Within r2SCAN, YCrO₃ (R-3c, no. 167) (on the lattice of LaCrO3) is found to have a frequency of the lowest Γ-point optical mode (negative values denote imaginary frequencies) of -133.4 cm-1.

Within MACE-MPA-0 (machine-learned potential), Ta₂MoCu₆Al₃ (Cmmm, no. 65) is found to have a Hill shear modulus of 58.48 GPa, an E_Hill of 156.4 GPa, an ω_max(Γ) of the simulation cell of 309.1 cm-1, an enthalpy of mixing ΔH_mix from the P4/mmm end members TaCu₂Al and MoCu₂Al of -21.55 meV/atom, a Poisson's ratio (Hill) of 0.338 and a longitudinal sound velocity vl (polycrystalline) of 5.037 km/s.

Within WC, V₆AlSn (Pm-3, no. 200) (remark: doubtful: it includes the strain energy of another functional's geometry) is found to have an E_f of -0.10 eV per atom.

Within MEAM (force field), L12 Ni₃Co (Pm-3m, no. 221) (+1.6% biaxial strain in the (001) plane) (remark: without LO-TO splitting) is found to have an ω_max(Γ) of 314 cm-1.